{"compound": "Ge₇SiC₈", "space_group": "R3m", "method": "MS0", "remark": "doubtful: it includes the strain energy of another functional's geometry", "formation enthalpy [eV per atom]": 0.82}
{"compound": "Zr4HfMoN6", "space_group": "C2/m", "method": "vdW-DF-C09", "computed band-gap energy [eV]": 0.00}